Simulation summary

## Ca3Ag3PAs2 (P-6), -1.2% biaxial strain in the (0001) plane
DFT-PBEsol results
elastic strain energy: 2.450 meV/atom
average in-plane stress (σ<sub>xx</sub> + σ<sub>yy</sub>)/2 (tensile > 0): -1.658 GPa

## Al<sub>5</sub>InGa<sub>2</sub>Sb<sub>2</sub>As<sub>6</sub> (Pm, No. 6), +2% uniaxial strain along [010]
MACE-MPA-0 (machine-learned potential) results
elastic strain energy: 2.284 meV/atom
uniaxial stress (+ tensile, − compressive): 1.415 GPa

## boron nitride (Fmm2, No. 42), +2.4% biaxial strain in the (010) plane
r2SCAN+rVV10 results
elastic strain energy: 33.46 meV/atom
average in-plane stress (σ<sub>xx</sub> + σ<sub>yy</sub>)/2 (tensile > 0): 24.07 GPa

## MoSnO<sub>4</sub> (Cmmm, No. 65), +2.4% shear strain between [010] and [100]
SevenNet-l3i5 (machine-learned potential) results
elastic strain energy: 0.710 meV/atom
shear stress: 0.767 GPa

## Nb5C2N3 (R-3m), +1% biaxial strain in the (10-10) plane
PET-OMAD-S (machine-learned potential) results
elastic strain energy: 2.848 meV/atom
average in-plane stress (σ<sub>xx</sub> + σ<sub>yy</sub>)/2 (tensile > 0): 4.255 GPa

## ScGaO<sub>3</sub> (C2/m, No. 12), +1.2% biaxial strain in the (010) plane
DFT-PBE results
elastic strain energy: 2.758 meV/atom
average in-plane stress (σ<sub>xx</sub> + σ<sub>yy</sub>)/2 (tensile > 0): 3.275 GPa

## cubic BaTiO3 (Pm-3m), +5.4% shear strain between [110] and [001]
PW91 results
elastic strain energy: 14.93 meV/atom
shear stress: 6.805 GPa

## RhPtO4 (Cmmm), +1.5% uniaxial strain along [010], other dimensions held
MACE-MPA-0 (machine-learned potential) results
elastic strain energy: 2.590 meV/atom
uniaxial stress (+ tensile, − compressive): 4.800 GPa